Simulation summary

| crystal | space group | functional | result |
|---|---|---|---|
| tetragonal SrPdF₄ | I4/mcm | r2SCAN+rVV10 | total magnetic moment per atom 0.0 Bohr magnetons per atom |
| tetragonal EuCdSbH | P4/nmm | r2SCAN | calculated density 7.33 g/cc; energy relative to competing phases 3 meV per atom; cohesive energy of the solid 2.68 eV atom⁻¹; D(EF) 0.02 per eV per atom |
| orthorhombic NaNb₂Se₄ | Pnnm | r2SCAN+rVV10 | mean atomic volume 23 A^3/atom |
| CrMoCl6 | Fdd2 | r2SCAN+U+rVV10 | calculated density 3.18 g/cc; energy relative to competing phases 3 meV per atom |